Crystal & Symmetry & System & Theory & Remark & Result \\
\hline
corundum (Al$_{2}$O$_{3}$) & - & complex of an Y dopant on an Al site and a Si dopant on an Al site, charge +1, atom: O with 1 Si at 1.86 Å, 2 Al at 1.86 to 1.93 Å and 1 Y at 2.34 Å, 1.9 Å from the defect & r²SCAN & - & ground-state partial charge on oxygen from Bader analysis -1.62 e; Bader charge difference Δq of O (defective minus pristine crystal) 0.05 e \\
Ge(100)-(2×1), with one SH and one H on each dimer, and every SH on the same side of the row & - & band of the rock of CH3 bonded to Si (mixed with the antisymmetric Si-C stretch of CH3 bonded to Si; bend of SH bonded to Ge; the 2nd highest in wavenumber of 3 such; 2 modes per cell) at the reacting site after the step S-H* + SiMe3(NMe2) → S-SiMe3* + HNMe2, 1.3 nm² cell & r²SCAN+rVV10 & the product may have lower forms & harmonic band position averaged over modes with intensities as weights 757 cm^-1; harmonic freq. (deuterated, H → D) 591 cm^-1 \\
vapor-phase oxidative addition (OA) step Ir(CH$_{2}$CHCH$_{2}$)(CO)$_{2}$ + HI → IrH(CH$_{2}$CHCH$_{2}$)I(CO)$_{2}$ & - & - & ωB97X-D3(BJ) & the path may end in a higher isomer of the product & entropy change of the reaction at 298 K and 1 bar -159.1 J/(mol K); zero-point vibrational energy contribution to the heat of reaction 15.1 kJ/mol \\
SiF$_{3}$N(CH$_{3}$)$_{2}$(ads) → SiF$_{2}$N(CH$_{3}$)$_{2}$(ads) + F(ads) on HfSi(210) (Si termination, b < c < a setting) & - & - & rev-vdW-DF2 & not checked against measurements & reaction energy for separately adsorbed reactants and products -0.92 eV \\
HfO2/SiO2 on Si0.75Ge0.25(001) strained to Si & - & Si atom (bonded to 1 H at 1.49 Å, 2 O at 1.63 Å and 1 Ge at 2.46 Å; bonded to the added H; 0.5 Å into the amorphous SiO2 from the Si0.75Ge0.25/SiO2 interface at the channel's upper face) at interstitial H (charge 0; spin moment 1 μB; 1.4 Å into the amorphous SiO2 from the Si0.75Ge0.25/SiO2 interface at the channel's upper face) in a stack & PBEsol ΔSCF on HSE06 geometries & atoms' shifts narrowly missed their lab check; one small model of the interface; the alloy is an ordered stand-in; the frozen core made Si's shifts 12% too large in test molecules & Si 2p binding-energy shift excluding final-state screening, vs. the same atom with no defect -0.13 eV; final-state contribution to the Si 2p core-level shift relative to the same atom without the defect 0.18 eV \\
one Ru adatom on 0.25 ML C/Pt(111) & - & - & transition-state theory on RPBE with r²SCAN+rVV10's prefactor & not checked against measurements; the added element's arrangement is assumed & hopping rate per path in the easiest direction at 25 °C 1.4e-06 s⁻¹; hopping rate per path in the easiest direction at 100 °C 0.0082 s⁻¹; hopping rate per path in the easiest direction at 250 °C 160 s⁻¹; hopping rate per path in the easiest direction at 400 °C 37000 s⁻¹ \\
initially clean Ir(100) after adsorption of 10.2 Cl atoms per nm² & - & in-plane supercell area: 1.18 nm2 & r²SCAN+rVV10 & - & number of cleaved back bonds in the supercell 0 \\
Nb(cyclo[CCHCHCHCH]) adsorbed on Si-terminated NbSi2(10-12) precovered with 15.6 Si per nm² & - & periodic surface cell of 1.53 square nanometres & rev-vdW-DF2 & the surface itself rearranges; the layer rearranges into a lower form than its reference; the layer has a lower arrangement that the search missed; the layer is metastable & closest Nb(ads)–Si(surf) contact 2.54 Å; closest C(ads)–Si(surf) contact 1.88 Å; largest Nb-C bond length inside the adsorbate 2.45 Å; maximum C-C bond length within the adsorbate 1.45 Å \\
Ru(EtCp)2 adsorbed on a free monolayer of WS2 & - & coverage 0.72 × 10¹⁴ cm⁻², molecular state & HSE06-D3//r²SCAN+rVV10 & not checked against measurements & adsorption energy (negative if bound) -1.04 eV \\
ZB GaAs & - & Ir dopant on a Ga site, q = +1, S = 1/2, n$_{def}$ = 1 × 10²⁰ cm⁻³, no scattering by free electrons or holes & r²SCAN + T-matrix and Boltzmann transport & this method missed its lab check on dopants that give free carriers; the defect's scattering is probably a little low; leaves out scattering by the defect's spin or reorientation; rough, as its electronic state depends on the k-points & κ$_{ph}$ at T = 200 K 20.8 W/mK; κ$_{ph}$ at T = 400 K 13.4 W/mK; κ$_{ph}$ at T = 600 K 9.89 W/mK \\
vapor-phase oxidative addition (OA) step RhCl(CO) + H$_{2}$S → RhH(SH)Cl(CO) & - & - & transition-state theory with Eckart tunneling on PW6B95-D3(BJ)//ωB97X-D3(BJ) & the same calculation in ωB97M-V missed its lab check on rates; in ωB97M-V at 300 °C it's limited by collisions, so only an upper bound; needs a change of spin, so may be far slower; another path, which needs no crossing of spins, may set the rate; overstated, as the saddle lies below the reactants; may be far slower at low pressure & log10 of the high-pressure rate constant k$_{∞}$ (cm³ molecule⁻¹ s⁻¹) on the singlet potential energy surface at T = 100 °C -9.4; log10 of the high-pressure rate constant k$_{∞}$ (cm³ molecule⁻¹ s⁻¹) on the singlet potential energy surface at T = 200 °C -9.3; log10 of the high-pressure rate constant k$_{∞}$ (cm³ molecule⁻¹ s⁻¹) on the singlet potential energy surface at T = 300 °C -9.3; log10 of the high-pressure rate constant k$_{∞}$ (cm³ molecule⁻¹ s⁻¹) on the singlet potential energy surface at T = 400 °C -9.3 \\
amorphous In-Zn oxide (In:Zn = 5:1) & - & O atom (bonded to 4 In; to 3 In without the defect; 3.33 Å from the defect) at an O vacancy (charge 0; the missing O was bonded to 2 In and 1 Zn; nearest metals Zn at 1.7 Å, In at 2.1 Å, In at 2.5 Å, Zn at 2.7 Å and In at 3.0 Å) & r²SCAN & not checked against measurements; a learned potential made the glass; it may ionize in a larger cell; with the core hole its sign may differ & initial-state O 1s core-level binding energy shift relative to the O average in the defect-free film -0.13 eV; O 1s binding energy shift without final-state effects, relative to the same atom in the absence of the defect 0.38 eV \\
NH$_{3}$* + F* → NH$_{2}$* + HF* step on the Si-terminated ZrSi$_{2}$ (021) surface (cell axes ordered c < a < b) & - & - & RPBE//rev-vdW-DF2 & not checked against measurements & reaction energy for separately adsorbed reactants and products 0.55 eV \\
zincblende AlAs & - & complex of a Si dopant on an Al site and a C dopant on an As site, ground-state structure at each charge state q & r²SCAN & not checked against measurements & defect relaxation volume for q = 0 -34.6 Å3; strain derivative of the formation energy in charge state 0 under tensile biaxial strain in the (001) plane 172 meV/%; strain derivative of the defect formation energy for uniaxial stress along [110] (tensile strain positive), charge state 0, minimum over defect orientations 80 meV/%; dE_f/dε for uniaxial stress ∥ [110] (ε > 0 in tension, q = 0, max. over orientations) 89 meV/% \\
C at the coincidence interface of Cu(111) with two sheets of 2H-MoS2 & - & one solute atom per 1.04 nm², matched at 19:12 surface cells, rotated by 6.6°, MoS2 strained by -0.2% and -0.2% & RPBE+D4 & the same calculation in r2SCAN missed its lab check; an idealized interface, with no sites tried inside the MoS2; includes a transfer of charge that parted faces wouldn't have & free-surface minus interface segregation energy per solute atom (Rice-Wang, negative = embrittling), with the solute on the MoS$_{2}$ fracture surface 2.81 eV \\
rutile TiO2 & P42/mnm & Rh on Ti's site, charge +1, spin 1, about Cs symmetry, nucleus: Ti with 6 O at 1.82 to 2.16 Å, 3.66 Å from the atom with the most spin, mean of 2 alike & PBEsol on HSE06 geometries & hardly checked against measurements for such a metal & ⁴⁷Ti isotropic hyperfine coupling constant 0.41 MHz; ⁴⁷Ti anisotropic hyperfine coupling b (A∥ = a + 2b) -0.40 MHz \\
a free-standing (001) film of 6 cation layers cut from α-PbO2-type (Pbcn) GeO2 & - & indexed on a 4.3 × 5.3 × 4.8 Å cell, 2×1 cell, with 2 HF taken up on each face per 46 Å² cell & r²SCAN+rVV10 & not checked against measurements & average bond length d$_{avg}$ between surface OH and its 2 coordinating cations 1.93 Å; mean Bader charge of surface μ_2-OH -0.58 e \\
water-solvated [TeF$_{3}$(OH)(H$_{2}$O)] complex & - & square-pyramidal coordination, total spin zero & B3LYP-D4/C-PCM with 12 explicit outer waters & - & d$_{avg}$(Te–F) 2.041 Å; average Te–OH bond length 1.925 Å; mean Te–O(aqua) distance 2.338 Å; number of hydrogen bonds accepted from the solute by outer-shell water molecules 3; H-bond count with outer waters (solute as acceptor) 2 \\
amorphous In-Ga-Zn oxide (In:Ga:Zn = 3:1:1) & - & In atom (with a share of the trapped electrons; neighbours O at 2.17, 2.18, 2.30 and 2.35 Å; nearest metal In at 2.87 Å; 4.0 Å from the defect) at interstitial H (charge -1; as a hydroxyl; nearest metals Ga at 2.4 Å, Ga at 2.4 Å, In at 3.0 Å, In at 3.0 Å and Zn at 3.3 Å) & HSE06 on r²SCAN geometries & such values missed their lab check, which had only other elements; a learned potential made the glass; metals trap two of the electrons, and in HSE06 such forms are almost never as stable as charge +1; includes a lasting rearrangement of the glass & ¹¹⁵In quadrupolar coupling constant C_Q -376 MHz; electric field gradient asymmetry parameter 0.29 \\
amorphous In-Zn oxide (In:Zn = 1:2) & - & Zn atom (bonded to 4 O; 3.69 Å from the defect) at an O vacancy with one H 2.9 Å away (charge -1; as H on metal; the missing O was bonded to 4 Zn; the metals nearest to the vacant site are Zn at 1.5 Å, Zn at 1.6 Å, Zn at 1.8 Å, Zn at 2.3 Å and Zn at 3.2 Å) & r²SCAN & such values missed their lab check; a learned potential made the glass; it may ionize in a larger cell; metals trap two of the electrons, and in HSE06 such forms are almost never as stable as charge +1 & C_Q(⁶⁷Zn) -20.6 MHz; electric field gradient asymmetry parameter 0.29 \\
amorphous indium-zinc oxide (1:1 In:Zn) & - & O atom (bonded to 2 In and 2 Zn at 1.94 to 2.27 Å), quenched structure 5, no defects & r²SCAN with semicore states & such values missed their lab check; a learned potential made the glass; the sign means little, as η is near 1 & oxygen-17 quadrupolar coupling C_Q -0.86 MHz \\
amorphous Hf2Si2O5N2 & - & reaction Hf-N + H2 → Hf-H + H-N of one molecule with one Hf-N bond, at one 2.05 Å bond picked for a low product, with the attacked Hf bonded to 3 N and 3 O, and the leaving N to 1 Si and 2 Hf at angles of 116° and 130° to the bond & r²SCAN on r²SCAN+rVV10 geometries & barely checked against measurements; a learned potential made the glass; probably about 0.2 eV too low, to judge by coupled cluster on molecules; the search is unsure in glasses with a metal; the attacked bond doesn't fully break & energy of the activated complex relative to the free gas and the bare glass 0.94 eV; E$_{act}$ with respect to the molecule's most favorable state next to the bond 0.45 eV \\
a 6-atom Nb cluster on monolayer MoTe2 & - & unreacted with the surface & HSE06+D3(BJ)//r²SCAN+rVV10 & the same calculation in r2SCAN+rVV10 missed its lab check; the program warned about an electronic state; the flat form isn't level & energy difference between heaped or upright and flat-lying structures (former minus latter) -1.68 eV \\
Si on Hf's site near the interface of amorphous HfO2 on amorphous InGaZn4O7 & - & 2.5 Å into the amorphous HfO2 from interface 1, at a site bonded to 7 O, Fermi level at the VBM of amorphous InGaZn4O7, against Si and hcp Hf & r²SCAN & one site in one model; includes a wider rearrangement of the stack; not converged with the cell's size; not checked against measurements & ΔH$_{f}$ (q = +2) 1.81 eV; ΔH$_{f}$ (q = +1) 2.53 eV; ΔH$_{f}$ (q = 0) 3.08 eV \\